Calculated properties

formula; symmetry; functional; theoretical density [g/cm³]; formation energy with respect to competing phases [meV per atom]; cohesive energy per atom [eV atom⁻¹]; density of states at the Fermi level [per eV per atom]
Co3NiAlSi3; Pm; r2SCAN; 6.12; 151; 4.93; 0.20